{"formula": "bare TiN(100) versus amorphous Si3N4 with 4.3 NH2 and 4.3 NH per nm²", "case": "initial uptake of (1-ethyl-1,4-cyclohexadiene)(ethylbenzene)ruthenium after the inhibitor pyridine (100 Pa; a full layer wherever it stays), precursor at 10 Pa", "xc": "transition-state theory on r2SCAN+rVV10 (no better than guessing on published processes)", "remark": "this method missed its lab check on sticking probabilities; first steps on ideal surfaces, not a film's selectivity; one patch of a glass that a learned potential made; the slab has a lower form; this approach missed its lab check on selectivity; uptake on Si3N4 is rough; uptake on TiN(100) may be too low", "log₁₀ of the uptake selectivity ratio, TiN(100) over Si3N4, at 250 °C": -44.4, "log₁₀ of the uptake selectivity ratio, TiN(100) over Si3N4, at 350 °C": -37.7}